DFT results

* In6PAs2Sb3 (space group P1): r²SCAN+rVV10 (remark: doubtful: it includes the strain energy of another functional's geometry) ΔE_f -0.2 eV/atom
* CuGaSeTe (space group R3m): DFT (LDA) (remark: doubtful) avg. Fermi velocity v_F 4.159 10⁵ m/s